M'-yttrium tantalate by derived from AMSET without the carriers' screening of phonons (r²SCAN's bands fitted to HSE06's, with spin-orbit coupling), and from the phonons' Boltzmann equation (r²SCAN) → dimensionless figure of merit at 600 K, optimized over hole concentration, with the phonon thermal conductivity scaled from 300 K 0.0422
Zr4CuGe (I422, no. 97) by isotropic Eliashberg theory in r²SCAN → Tc (isotropic Migdal–Eliashberg) 6.8 K
Cs2HgGeTe4 (I-42m, no. 121) by PBEsol, with the gap widened to HSE06's → high-frequency dielectric constant with the band gap corrected to the HSE06 value 6.7, static dielectric constant ε0 with a scissor correction to the HSE06 gap 10.7
BaIn2Sb4 (Pmn21) by HSE06 → theoretical band gap 0.00 eV [expt.: BaIn2Sb4 (Pnma): band gap = 0.1 eV (approximate)]
Nb3Mo13 (R-3m) by r²SCAN → net spin moment 0.00 μ_B/atom
Ga2Te3 (Cc) by TASK → TASK-calculated energy separation between the lowest direct gap and the fundamental gap 0.22 eV
Ti2InN (P63/mmc), spin-orbit: if heavy by r²SCAN with the coupling to phonons → electronic heat capacity coefficient calculated with r2SCAN, after any correction for spin-orbit interaction 7.31 mJ/(mol K²)
Au4GeO4 (P42/n, no. 86) by HSE06 → theoretical band gap 1.30 eV
CaLaMgTaO6 (Pc, no. 7) by r²SCANh → net spin moment 0.00 μ_B/atom
CdCN2 (cadmium cyanamide) (R-3m, no. 166) by r²SCAN → D_calc 4.79 g/cm^3, E_compound − E_competing phases -13 meV atom⁻¹, cohesion energy 4.59 eV atom⁻¹
Hf2CuGa3 (Cm, no. 8) by vdW-DF-cx → net spin moment 0.00 μ_B/atom
Nb3Te2 (I4/mmm) by r²SCAN+D4 → bulk modulus 59 GPa